substitutional nitrogen pair on neighboring Se sites in opposite sublayers of substrate-free monolayer WSe₂ (2H phase) by HSE06 hybrid DFT (remark: not checked against measurements) => association energy (energy released on pairing) for neutral defects 0.16 eV